When the (001) facet of orthorhombic V2NbSi6 (space group C222) (12.9 Å film) is calculated with PBE, the γ_surf is 2.18 J m⁻².

When the (100) facet of tetragonal ThOSe (space group P4/nmm) (6.0 Å film) is calculated with SevenNet-l3i5 (machine-learned potential), the γ_surf is 1.00 J m⁻².

We ran PBEsol on a cobalt-on-nickel substitution (CoNi) in fluorite-type NiSi2 (6.25% Co) and found that its lattice parameter along the a axis is 5.381 Å, its ⟨d⟩ from the doped site to its 8 NNs is 2.308 Å and its relative change in volume per atom is -0.532 %.

When the (110) facet of cubic AlCuCo (space group F-43m) (9.8 Å film) is calculated with PBEsol (remark: doubtful: the cells may differ in a second way, such as a distortion that only some of them made, so their differences needn't come from the stated change), the electron work function is 3.93 eV.

When a neutral vacancy on the arsenic sublattice (VAs) (site 4 of 5) in monoclinic ordered In0.4Al0.6As (space group Cm) (30-atom cell) is calculated with revPBE, the theoretical widest gap in the density of states around EF is 0.582 eV and the theoretical energy separation between the highest filled and lowest empty states is 0.000 eV.

We ran r2SCAN on a tin-on-aluminum substitution (SnAl) in alpha-Al3Y (1 in 18) and found that its density of electronic states g(E) within roughly 0.4 eV on either side of the Fermi level is 0.273 states/eV per atom.

When CoAg (space group R-3m) is calculated with PBEsol, the lattice parameter along the a axis is 2.671 Å and the lattice parameter c is 13.33 Å.

When a nanosheet of monoclinic Sb3GaSe4Te2 (space group Cm) (2 layers) is calculated with r2SCAN+D3(BJ) (remark: doubtful), the electron affinity χ is 4.57 eV.

When the (10-10) facet of trigonal Zn2MgCd3O6 (space group P31m) (10.1 Å film) is calculated with HSE06@PBE, the electron affinity χ is 4.73 eV.

When a neutral Ga vacancy (next to 1 Ga and 3 Se) in InGa3Se2S2 (space group P3m1) (32-atom cell) is calculated with PBE+D3(BJ), the average outward displacement of the defect's nearest neighbors is 0.203 Å and the maximum atomic displacement in the host lattice is 1.264 Å.

We ran SCAN on hexagonal SiSbAsO7 (space group P63) and found that its effective mass of electrons is 0.49 m0.

When Si substituting for Al in AlBN2 (space group P-4m2) (1 in 8) is calculated with SevenNet-l3i5 (machine-learned potential), the substitution energy is 0.46 eV.

When cubic ordered Ta0.25Nb0.75 (space group Fm-3m) is calculated with WC (remark: doubtful: it includes the strain energy of another functional's geometry), the ΔE_mix vs. Im-3m Nb and Im-3m Ta is -1.155 meV atom⁻¹.

We ran PBE on WZ InP and found that its ΔEf is -0.24 eV/atom. As measured, InP (F-43m) has a formation enthalpy of -88.7 kJ/mol, or -0.46 eV/atom (298 K).

We ran r2SCAN on a neutral W-on-Te antisite (site 4 of 4) in W3MoSe4Te4 (space group Pm) (24-atom cell, from the pure elements) (remark: doubtful: it includes the strain energy of another functional's geometry) and found that its energy of formation is 4.08 eV.

We ran PBEsol on monoclinic ordered CdS0.25Se0.75 (space group Cm) and found that its lattice parameter along the a axis is 15.72 Å, its b-axis lattice constant is 4.257 Å and its lattice parameter c is 7.374 Å.